Simulation summary

1. tetragonal BaNiCuP4 (I-4m2): r²SCAN formation energy -0.66 eV/atom
2. tetragonal Ba3Au2H8 (I4/mmm): r²SCAN formation energy -0.44 eV/atom
3. rhombohedral Cs3MgMn2Cl9 (R3m): r2SCAN+U+rVV10 formation energy -2.08 eV/atom
4. monoclinic KMo2Cl4F3 (C2): r²SCAN formation energy -1.95 eV/atom
5. cubic Mg3WN4 (P-43m): r²SCAN formation energy -0.51 eV/atom
6. hexagonal La3CrAs5 (P6_3/mcm): r2SCAN+rVV10 formation energy -1.26 eV/atom
7. tetragonal NdIrSi3 (I4mm): PBE formation energy -0.81 eV/atom
8. tetragonal double perovskite strontium zinc tungstate: r²SCAN formation energy -2.71 eV/atom